Calculated properties

- tetragonal RbKNiF4 (P4/mmm): PBE+U formation enthalpy -2.75 eV per atom
- Mg5CuO6 (Cm): r²SCAN+D3(BJ)-ATM (remark: doubtful: it includes the strain energy of another functional's geometry) formation enthalpy -2.55 eV per atom
- trigonal ordered W0.75Mo0.25STe (P3m1): r²SCAN+D3(BJ) formation enthalpy -0.51 eV per atom
- Al4SbAs3 (P-43m): PBE+D3 formation enthalpy -0.39 eV per atom